- ferroelectric orthorhombic HfO₂, complex formed by C substituting for O and F substituting for O, minimum-energy configuration at every charge state: DD-r2SCAN (remark: not checked against measurements) algebraically smallest eigenvalue of Pij, the elastic dipole tensor, in the +1 charge state with EF at the valence-band edge (positive if the crystal expands) 3.2 eV, middle principal elastic dipole moment at charge +1, Fermi level at VBM (sign convention: positive expands the crystal) 11.1 eV, largest eigenvalue of the defect force-dipole tensor at charge +1, with the Fermi level at the valence band edge (positive when the defect expands the lattice) 15.9 eV